Calculated properties

| Compound | Space group | Case | Method | Result |
|---|---|---|---|---|
| rutile SnO$_2$ | - | complex of a N dopant on an O site and an interstitial H atom, charge 0, Cs symmetry, local vibrational mode: the 4th highest of 4, in a phonon gap | r²SCAN | proportion of the vibrational mode's kinetic energy localised on the nitrogen of the defect 0.61; proportion of the vibrational mode's kinetic energy localised on the hydrogen of the defect 0.04; fraction of the mode's kinetic energy on a Sn atom 2.11 Å from the defect's N atom (larger fraction of 2 such atoms) 0.03; fraction of the mode's kinetic energy on a Sn atom 2.11 Å from the defect's N atom (smaller fraction of 2 such atoms) 0.03; fractional contribution to the mode kinetic energy from a Sn neighbour 2.10 Å away from the N of the defect 0.02; vibration angle of the defect's N atom with respect to the c-axis 90 degrees |
| 2H-WSe2 | P63/mmc | P on Se's site, 2H polytype, at the measured lattice, charge 0, C3v symmetry, local vibrational mode: the 2nd highest of 2, mainly a stretch of W-P, degenerate | r²SCAN | proportion of the vibrational mode's kinetic energy localised on the phosphorus of the defect 0.88; fractional contribution to the mode kinetic energy from a W neighbour 2.40 Å away from the P of the defect 0.09; vibration angle of the defect's P atom with respect to the c-axis 72 degrees |